formula	space group	functional	remark	result
GdMg11AlSi11O36	Pm	DFT (r2SCAN)	the magnetic order is undecided	largest atomic moment 6.82 μB; magnetisation 0.16 T; lead of parallel spins over the best other order 0.0 meV per magnetic atom
intermetallic Fe3Pd5Al	C2	DFT (r2SCAN)	-	largest atomic moment 3.28 μB; magnetisation 0.96 T; size of the spin polarisation at Fermi level 37 %; lead of parallel spins over the best other order 68 meV per magnetic atom
MgFeGe2O6	R3	hybrid DFT (HSE06)	-	largest atomic moment 3.40 μB; magnetisation 0.00 T; lead of parallel spins over the best other order -2 meV per magnetic atom
Ir2TiGe (iridium titanium germanide)	Fm-3m	DFT (r2SCAN)	-	largest atomic moment 0.71 μB; magnetisation 0.39 T; size of the spin polarisation at Fermi level 88 %; lead of parallel spins over the best other order 39 meV per magnetic atom
Zr2Fe2GeSi	Pmma	DFT (r2SCAN)	-	largest atomic moment 2.68 μB; magnetisation 0.60 T; size of the spin polarisation at Fermi level 4 %; lead of parallel spins over the best other order 17 meV per magnetic atom
intermetallic Fe3Rh2Ga	P-3m1	DFT (r2SCAN)	-	largest atomic moment 3.19 μB; magnetisation 1.45 T; size of the spin polarisation at Fermi level 37 %; lead of parallel spins over the best other order 79 meV per magnetic atom
Y3NpGe3 (yttrium neptunium germanide)	R3c	DFT (r2SCAN)	the magnetic order is undecided	largest atomic moment 3.68 μB; magnetisation 0.27 T; size of the spin polarisation at Fermi level 67 %; lead of parallel spins over the best other order 3.7 meV per magnetic atom
Ga3V5O12 (gallium vanadium oxide)	I212121	r2SCAN+U	-	largest atomic moment 1.50 μB; magnetisation 0.00 T; lead of parallel spins over the best other order -77 meV per magnetic atom